With r2SCAN with HSE06 band edges, we obtain for a missing Ru atom in RuAsTe (P21/c, No. 14) (remark: further charges may be stable) a (−/0) level relative to the valence band maximum of 0.81 eV, a (−/0) level's depth below the conduction band minimum of 0.83 eV, a (2−/−) level relative to the valence band maximum of 1.04 eV and a (2−/−) level's depth below the conduction band minimum of 0.60 eV.